DFT results

r2SCAN predicts that HfTa2Sb [Cmcm, #63] has a volume of 19.9 Å³/atom.
r2SCAN with spin–orbit coupling predicts that BaNbSbO6 [P-31c, #163] has a r²SCAN bandgap including SOC of 3.14 eV.